Computed values

clean m-ZrO2(-111), surface Zr atom (bonded to 6 O, and to N of the adsorbate; 0.8 Å below the adsorbate-free surface's top heavy atom) beside intact adsorbed SiMe3(NMe2), coverage 0.75 × 10¹⁴ cm⁻² by r2SCAN on r2SCAN+rVV10 geometries -> ground-state QTAIM charge of Zr 2.64 e, final-state Bader charge of Zr, including the core-hole charge 2.67 e